First-principles data

Formula  Space group  Method  Magnetic moment [μ_B/atom]
Ca5Nb4O15  P-3c1  DFT (r2SCAN)  0.00